First-principles data

## tetragonal AsGe₃La₂Pd₄ (P4̄m2)
DFT-r2SCAN results
remark: metallic, and in good metals electrons carry most of the heat
bulk over shear modulus: 3.68
longitudinal sound speed: 4.30 km/s
transverse sound speed: 1.92 km/s
mean sound speed: 2.17 km/s
Debye temperature: 240 K
minimum lattice thermal conductivity: 0.62 W/(m K)

## NiCr2GeO6 (R3)
r2SCAN+U results
computed least direct gap: 2.95 eV

## cubic MgSnZn (F4̄3m)
DFT-r2SCAN results
volume: 21.6 Å³ per atom

## hexagonal C₂SbSeTi₄ (P6̄m2), antimony-121 Mössbauer spectra
DFT-r2SCAN results
isomer shift against InSb (Sb): -0.12 mm/s
quadrupole coupling (Sb): 11.35 mm/s
field gradient Vzz (Sb): -25.9 ×10²¹ V/m²
field gradient's asymmetry (Sb): 0.00

## NiPtTe3 (R-3m)
r2SCAN+rVV10 results
states at Fermi level with spin-orbit coupling: 0.38 per eV per atom

## monoclinic PdS₃Sn (C2/m)
r2SCAN+rVV10 results
field gradient Vzz (Sn): -1.08 ×10²¹ V/m²
field gradient's asymmetry (Sn): 0.95

## PrVO4 (I41/amd)
DFT-r2SCAN results
elastic constant (C11): 223 GPa
elastic constant (C12): 37.4 GPa
elastic constant (C13): 79.3 GPa
elastic constant (C33): 303 GPa
elastic constant (C44): 39.6 GPa
elastic constant (C66): 8.4 GPa

## tetragonal Ga₇SnSr₂ (P4̄m2)
DFT-r2SCAN results
unscreened plasma energy of free electrons: 5.54 eV
least unscreened plasma energy over polarisations: 2.50 eV
lowest plasmon: 12.72 eV
sunlight absorbed by an opaque piece: 37 %
daylight through a 10 nm film: 16 %
width of hyperbolic range: 0.23 eV

## tetragonal IrLa₄S₃ (I4/mmm)
r2SCAN+rVV10 results
elastic constant (C11): 113 GPa
elastic constant (C12): 28.5 GPa
elastic constant (C13): 52.4 GPa
elastic constant (C33): 175 GPa
elastic constant (C44): 26.7 GPa
elastic constant (C66): 29.3 GPa

## tetragonal AuMnPtZn (P4mm)
DFT-r2SCAN results
electrons per atom (filled shells, Zn 3d): 10
band centre from the Fermi level (filled shells, Zn 3d): -7.79 eV

## monoclinic As₂Ba₂Fe₂N (C2/m)
DFT-r2SCAN results
field gradient Vzz (As): -2.04 ×10²¹ V/m²
field gradient's asymmetry (As): 0.89
quadrupole coupling size (As): 15.3 MHz
highest NQR line (As): 8.61 MHz
field gradient Vzz (N): -1.46 ×10²¹ V/m²
field gradient's asymmetry (N): 0.07

## monoclinic O₇Pu₂Si₂ (C2/m)
DFT-r2SCAN results
net moment: 0.00 μB per atom